Simulation summary

Formula & Space group & System & Method & CBM effective mass [m0] \\
\hline
zirconium disulphide & - & isolated sheet & DFT-LDA & 0.50 \\
dilithium cyanamide & I4/mmm & -1% (001) biaxial strain & DFT (PBEsol) & 0.72 \\
ScInS2 & P63/mmc & +1% biaxial strain in the (10-10) plane, other dimensions held & r²SCAN+rVV10+SOC & 0.43 \\
AgInSe2 & P42/m & -0.5% uniaxial strain along [100] & vdW-DF2 & 0.39 \\